Calculated properties

crystal  case  method  remark  transition-state energy referenced to the vapor-phase reactant [eV]
reaction Mo(CO)₆* → Mo(CO)₅* + CO* on Si-terminated tetragonal MoSi₂(112) precovered with 19.4 Mo per nm²  lateral cell area: 1.65 nm²  optB88-vdW//rev-vdW-DF2  the same calculation in rev-vdW-DF2 missed its lab check on clean surfaces' barriers; only an estimate, as no saddle converged  -4.93